{"formula": "AsCaO₆Sb", "sg": "P3̄1c", "xc": "r²SCAN", "n(As 4p) per atom summed over filled states": 1.1, "mean energy of the filled arsenic 4p states measured from the valence band edge [eV]": -4.87, "n(O 2p) per atom summed over filled states": 5.0, "mean energy of the filled oxygen 2p states measured from the valence band edge [eV]": -2.08}
{"formula": "Ca-La-Ir compound CaLaIr", "sg": "Pnma", "xc": "r²SCAN", "plasma energy [eV]": 1.45, "rms electron group velocity at E_F [×10⁵ m/s]": 2.57, "bulk resistivity × electron mean free path [×10⁻¹⁶ Ω m²]": 65.4, "ħω_p,min [eV]": 1.28, "ω_p,max [eV]": 1.68, "ρλ product along the best axis [×10⁻¹⁶ Ω m²]": 51.0}
{"formula": "Ta-Fe-Rh compound TaFe₂Rh", "sg": "P4/mmm", "xc": "r²SCAN", "color coordinate L*": 81, "CIELAB red-green coordinate a*": -1, "b* value": -4, "C* value in CIELAB color space": 4}
{"formula": "C₁₄H₁₂CdN₄O₅S₂", "sg": "C2/c", "xc": "r2SCAN+rVV10", "convex hull distance ΔE_hull [meV/atom]": 228, "cohesive energy E_c [eV atom⁻¹]": 4.95, "crystal density [g/cm3]": 1.91}
{"formula": "CaRh2Al2", "sg": "P4/nmm", "xc": "r²SCAN", "resistivity–mean free path product along the worst axis [×10⁻¹⁶ Ω m²]": 37.9}
{"formula": "O₉P₃Te", "sg": "Cc", "xc": "r²SCAN", "bulk elastic modulus [GPa]": 29}
{"formula": "zirconium rhodium aluminum boride Zr₂Rh₅AlB₂", "sg": "P4/mbm", "xc": "r²SCAN", "reflectance dip wavelength [nm]": 460, "reflectivity at the dip [%]": 43}
{"formula": "cadmium cobalt plutonium oxide CdCoPu₂O₈", "sg": "Cmmm", "xc": "r2SCAN+U", "electron effective mass along [001] [mₑ]": 1.2, "effective mass of electrons along the crystallographic b axis [mₑ]": 16}
{"formula": "strontium tantalum oxide Sr₃TaO₆", "sg": "P2₁/c", "xc": "HSE", "electron effective mass [mₑ]": 0.68}
{"formula": "O₇Se₃Si₂Sm₄", "sg": "I4₁/amd", "xc": "r²SCAN", "n(Sm 5d) per atom summed over filled states": 1.4, "mean energy of the filled samarium 5d states measured from the valence band edge [eV]": -3.75, "n(Si 3p) per atom summed over filled states": 0.9, "mean energy of the filled silicon 3p states measured from the valence band edge [eV]": -6.41, "n(O 2p) per atom summed over filled states": 5.0, "mean energy of the filled oxygen 2p states measured from the valence band edge [eV]": -4.80}
{"formula": "Ca-Sc-Ag-In compound CaScAgIn", "sg": "F4̄3m", "xc": "r²SCAN", "ε_2^inter(3 eV)": 9.6, "ε_2^inter(5 eV)": 7.1}
{"formula": "AgKLiPS₄", "sg": "I4̄", "xc": "r²SCAN", "average atomic basin volume of potassium from Bader analysis [Å³]": 19.8, "average atomic basin volume of lithium from Bader analysis [Å³]": 4.0, "average atomic basin volume of silver from Bader analysis [Å³]": 22.6, "average atomic basin volume of phosphorus from Bader analysis [Å³]": 10.3, "average atomic basin volume of sulfur from Bader analysis [Å³]": 29.8}